Simulation summary

Bis(cyclopentadienyl)ruthenium adsorbed on a full inhibitor layer of trimethoxy(propyl)silane (bound by Si(nPr)(OMe)3 + H* → SiC5H13O2* + CH4O; 2.8 per nm²) on amorphous SiO2 with 4.1 OH per nm² (1.45 nm² cell) was studied in r2SCAN+rVV10 (remark: not checked against measurements; one patch of a glass that a learned potential made; the slab has a lower form), where its molecular adsorption energy (negative if bound) equals -0.51 eV.

Within DFT-HSE06, the $\mathrm{V_{O}}$-$\mathrm{La_{Hf}}$ complex in baddeleyite-type hafnium oxide (charge +2, spin 1/2, on the O site with 3 Hf at a mean 2.08 Å, about C1 symmetry, nucleus: Hf with 7 O at 2.04 to 2.21 Å, 2.19 Å from the atom with the most spin) (remark: the isotropic part lacks core polarization) is found to have a ¹⁷⁷Hf principal hyperfine coupling constant (smallest in magnitude) of -13.3 MHz, an intermediate-magnitude principal value of the ¹⁷⁷Hf hyperfine tensor of -13.8 MHz and a ¹⁷⁷Hf HFC principal value A$_{ii}$ (greatest in magnitude) of -15.7 MHz.

Within LAK + Landauer transport, Cl at the Σ17 (530)[001] symmetric tilt grain boundary in bcc Mo (substituting for Mo, 1.15 solute atoms per nm²) (remark: the same calculation in r2SCAN missed its lab check on pure metals' clean boundaries; may not be converged) is found to have an added area-specific resistance vs. the undoped boundary of 0.022 fΩ m², an area-specific resistance of 0.958 fΩ m², a mean electron reflection probability of 52.6 % and a Landauer G/A of 0.5483 ×10¹⁵ S/m².

A C atom (bonded to 2 H and 2 C; one of 4 alike) of intact adsorbed HexSH on bare TiN(100) (coverage 0.86 per nm²) was studied in r2SCAN on r2SCAN+rVV10 geometries (remark: the hole is probably overscreened in this small cell), where its C Bader charge (core-hole state, incl. hole charge) equals -1.08 e and its Bader electron gain ΔN of the adsorbate in response to core ionization (overestimates the transferred charge) equals 0.55.

the elementary step SiBrCl* → SiCl* + Br* on Si-terminated MoSi$_{2}$(10$\bar{1}$1) (hexagonal phase) was studied in harmonic transition-state theory on optB88-vdW//rev-vdW-DF2 (remark: the same calculation in rev-vdW-DF2 missed its lab check on barriers; the surface itself rearranges), where its base-10 logarithm of the forward reaction rate constant in s⁻¹ at 200 °C equals 8.7, its base-10 logarithm of the forward reaction rate constant in s⁻¹ at 300 °C equals 9.4, its base-10 logarithm of the forward reaction rate constant in s⁻¹ at 400 °C equals 9.9 and its log10 k$_{b}$ (s⁻¹ per site, unit coverages) at 300 °C equals 5.7.

An O atom (bonded to 1 In and 2 Ga; 3.98 Å from the defect) at an O vacancy holding two H (charge +2; as one H on metal and a hydroxyl; the missing O was bonded to 2 In and 2 Ga; nearest metals Ga at 1.8 Å, In at 2.0 Å, Ga at 2.4 Å, In at 2.6 Å and In at 3.7 Å) in amorphous InGaZnO$_{4}$ generated with a cooling rate of 270 K/ps was studied in HSE06 on r2SCAN geometries (remark: such values missed their lab check; a learned potential made the glass), where its C_Q(¹⁷O) equals 5.83 MHz.

anatase TiO2 with 2 Ga for Ti and 1 O vacancy in 8 formula units (lowest arrangement found, stress-free, space group C2/m, the ideal anatase cell's axes a ≤ b) was studied in DFT-PBEsol (remark: the same calculation in r2SCAN+rVV10 missed its lab check; the anatase cell is probably only metastable), where its soft-mode frequency along the a axis equals 290 1/cm, its b-axis soft-mode frequency equals 59 1/cm, its frequency of the c-polarised soft phonon equals 302 1/cm, its Δε$_{soft}$/ε$_{ion}$ along a equals 0.26, its soft-mode fraction of the ionic dielectric constant along b equals 0.11 and its relative weight of the soft mode in the phonon part of the permittivity (E ∥ c) equals 0.23.

the gas-phase dissociative ionization e⁻ + ZnHMe → ZnH + CH3⁺ + 2 e⁻ was studied in B2GP-PLYP-D3(BJ)//ωB97X-D3(BJ) (remark: not checked against measurements), where its thermochemical threshold at 0 K equals 12.84 eV.

Within r2SCAN+rVV10, a Cl atom (in BCl2; bonded to B; accepting an H bond from O; one of 2 alike) of the adsorbed product of the step O-H* + BCl3 → O-BCl2* + HCl on hydroxylated α-Al$_{2}$O$_{3}$ (0001) facet with bridge-bonded OH at a surface concentration of 15.3/nm² (coverage 0.73 per nm²) (remark: the product may have lower forms) is found to have an internuclear distance of the chlorine-boron bond of 1.80 angstrom, a H···A hydrogen-bond length (accepted from O) of 2.26 angstrom and a z coordinate relative to the highest non-hydrogen atom of the slab without adsorbate of 2.6 angstrom.

Within PBEsol on rescaled r2SCAN geometries, a freestanding 0.19-nm-thick (0001)-oriented thin film of palladium silicide in P$\bar{6}$2m, no. 189 (1 atomic layer, both faces Pd/Si-terminated and cut 1.75 Å above the next Pd/Si layer) is found to have a density of states at the Fermi level of 0.589 states/(eV atom).

the reaction NH2NH* → NH2* + NH* on Ir(211) was studied in rev-vdW-DF2, where its length of the breaking N-N bond at the TS equals 2.09 angstrom, its modulus of the imaginary harmonic frequency of the transition structure on a rigid slab equals 326 1/cm, its transition-state net Bader charge of the adsorbate equals -0.39 e and its zero-point energy contribution to the forward activation barrier equals -0.16 eV.

Within B2GP-PLYP-D3(BJ)//ωB97X-D3(BJ), the gas-phase dissociation ZrCl(OEt) → Zr(OEt) + Cl (remark: not checked against measurements; a ground state's spin is unsure; spin-contaminated) is found to have a D_0 of 5.19 eV.